First-principles data

We ran optB88-vdW//rev-vdW-DF2 on CH₃O adsorbed on the Ru(0001) surface precovered with 11.8 × 10^14 O atoms/cm² (1.02 nm² surface supercell) (remark: the same calculation in rev-vdW-DF2 missed its lab check on clean surfaces) and found that its formation energy E_f with respect to gaseous CH₄, H₂O and H₂ is 0.92 eV and its ΔE_ads relative to the clean surface (positive = weaker adsorption) is 0.64 eV. We ran RPBE//r2SCAN+rVV10 on the reaction Bi (adatom) + P (top layer) → Bi (top layer) + P (adatom) (an adatom's exchange into the top layer) on clean InP(110) surface (surface cell area 1.47 nm²) (remark: not checked against measurements; a lower path may exist) and found that its barrier height is 1.28 eV and its reverse reaction barrier is 0.70 eV. We ran ωB97M-V//r2SCAN+rVV10 on the reaction Zr* + 4 F* + SiH4(g) → Zr vacancy + ZrHF3(g) + SiH3F(g) at a top Zr atom (originally bonded to 6 F) on β-phase ZrF₄(100) (surface unit cell of 1.54 nm²) (remark: r2SCAN+rVV10 missed its lab check on which materials etch) and found that its overall reaction energy per removed atom is 4.50 eV. We ran transition-state theory on ωB97M-V//PBE0-D3(BJ) on the gas-phase reaction As(NEt2)3 + H2O → As(NEt2)2(OH) + HNEt2 (remark: not checked against measurements; the barrier from the reactants' complex may be much higher) and found that its log10 of the reaction frequency per molecule (s⁻¹) in 100 Pa of co-reactant at 200 °C is -6.3, its log10 of the reaction frequency per molecule (s⁻¹) in 100 Pa of co-reactant at 300 °C is -4.9 and its log10 of the reaction frequency per molecule (s⁻¹) in 100 Pa of co-reactant at 400 °C is -3.9. When methoxo(methyl)bis(methylcyclopentadienyl)hafnium adsorbed on a full inhibitor layer of bis(dimethylamino)dimethylsilane (bound by SiMe2(NMe2)2 → SiC4H12N* + C2H6N*; 1.3 per nm²) on bare W(110) surface (1.48 nm² surface unit cell) is calculated with r2SCAN+rVV10, the shortest H···H distance between the molecule and an inhibitor is 2.01 Å, the precursor Hf height relative to the top of the undisturbed layer (highest heavy atom) is 3.2 Å and the net QTAIM (Bader) charge of the adsorbed species is -0.01 e. We ran r2SCAN on the V_Si–Hᵢ pair in Si (charge 0, Cs symmetry, local vibrational mode: the 2nd highest of 3, a bend or wag of H across its bond to Si) and found that its Δω_harm (²⁸Si→³⁰Si, one Si at 1.49 Å from defect H) is -1.6 cm⁻¹. When the band of the rock of CH3 bonded to N (mixed with the Hf-N stretch of N bonded to two C and Hf; the 3rd highest in wavenumber of 3 such; one mode per cell) at the reacting site after the step N-H* + Hf(NMe2)4 → N-Hf(NMe2)3* + HNMe2 on AlN(10-10), with one NH2 on each top Al and one H on each top N (0.9 nm² cell) is calculated with PBEsol (remark: not checked against measurements; the product may have lower forms), the out-of-plane IR intensity per cell is 3.5 km/mol. When an O atom (bonded to 2 Ga and 2 Zn; 3.88 Å from the defect) at an O vacancy (charge +2; the missing O was bonded to 2 In and 2 Zn; nearest metals In at 2.4 Å, Zn at 2.4 Å, In at 2.4 Å, Zn at 2.5 Å and Zn at 3.2 Å) in a-InGaZnO₄ (cooling rate 270 K/ps) is calculated with r2SCAN (remark: such values missed their lab check; a learned potential made the glass), the electric quadrupole coupling constant C_Q of the O-17 nucleus is 2.70 MHz and the electric field gradient asymmetry parameter is 0.41.